Computed values

[PBEsol] Nb2C (#58): formation enthalpy = -0.57 eV per atom [experiment: Nb2C (phase not stated): formation enthalpy -45.4 kcal/mol (298 K)]
[HSE06] Na8SF6 (R-3), on the lattice of Ag8SF6: calculated minimum direct band gap = 4.122 eV
[HSE06] B1 NpSb: net magnetic moment μ = 1.95 μ_B/atom
[MACE-MPA-0 (machine-learned potential)] Sc5In3 (#12) (remark: doubtful): elastic-constant Debye temperature TD = 302.8 K
[HSE06] ordered In0.5Al0.5Se (#123), on the lattice of InSbSe2: DOS near EF (about ±0.2 eV) = 0.455 states/eV per atom, ⟨vF⟩ = 8.130 10⁵ m/s
[PET-OMat-S+D3(BJ) (machine-learned potential)] LuHI2 (#194): formation enthalpy = -1.42 eV per atom
[r²SCAN+rVV10] W2RuCo5 (Amm2): DOS near EF (about ±0.2 eV) = 0.848 states/eV per atom
[PBEsol] Ga4Fe4N (#139): DOS near EF (about ±0.2 eV) = 0.972 states/eV per atom, electron spin polarization in an energy window around EF = -48.91 %, largest single-site spin moment (m_max) = 1.430 Bohr magnetons
[OFR2] LuFeNS (#123) (remark: not the ground state): calculated bandgap energy = 0.00 eV
[r2SCAN] ordered Rb0.4Na0.6Br (#12), -1% uniaxial strain along [001]: a = 15.69 angstrom, lattice parameter b = 4.512 angstrom, unit-cell edge length c = 11.14 angstrom, crystallographic density Dx = 3.278 g/cm³, nearest-neighbor distance averaged over all atoms = 2.996 angstrom, shortest center-to-vertex distance in the Na coordination polyhedron = 2.839 angstrom
[PBEsol+DMFT] Sc2CoAs (#38), +2.4% biaxial strain in the (010) plane: largest lasting magnetic moment of any d shell in the paramagnetic regime = 0.247 Bohr magnetons, largest equal-time local magnetic moment of any d shell = 1.454 Bohr magnetons, m*/m_band = 1.414
[SevenNet-l3i5 (machine-learned potential)] CaLaAg (I4mm): formation enthalpy = -0.21 eV per atom
[optPBE-vdW] BeMg2Zn2SeTe4 (#8): me* = 0.19 m0
[GW (G₀W₀@HSE06)] PbZrO3 (Amm2), +1.5% shear strain between [100] and [010]: calculated bandgap energy = 4.01 eV
[MACE-MPA-0 (machine-learned potential)] ScNiLiAl (#216): longitudinal wave speed cL in a polycrystal = 6.391 km/s, transverse sound velocity vt of the polycrystalline aggregate = 3.849 km/s, elastic-constant Debye temperature TD = 515.9 K
[PET-MAD-S 1.6 (machine-learned potential)] Ag2CuSbS4 (#121): minimum optical phonon frequency ω_min at the Γ point (imaginary modes negative) = 44.78 1/cm
[WC] Ti2NiF9 (P-3m1): DOS near EF (about ±0.4 eV) = 0.687 states/eV per atom, electron spin polarization in an energy window around EF = 3.74 %, largest single-site spin moment (m_max) = 1.494 Bohr magnetons
[MVS] AgScSe2 (#156): harmonic average of the effective mass of holes over crystal directions = 0.401 m0
[TASK] KLiZnO2 (C2/m), +3.6% uniaxial strain along [001]: calculated minimum direct band gap = 4.248 eV
[PBEsol] Ta2Nb2Ru5 (Immm): volume per atom = 15.3 Å^3/atom
[PET-MAD-S 1.6 (machine-learned potential)] CsCdGaP2 (#12): bulk modulus = 29 GPa
[LDA] BaIrGeO6 (#149) (remark: doubtful: it includes the strain energy of another functional's geometry): formation enthalpy = -1.85 eV per atom
[WC] NaHgS (#12): volume per atom = 25.2 Å^3/atom
[WC] Cs3O4F (I4/mmm) (remark: doubtful: it includes the strain energy of another functional's geometry): formation enthalpy = -1.45 eV per atom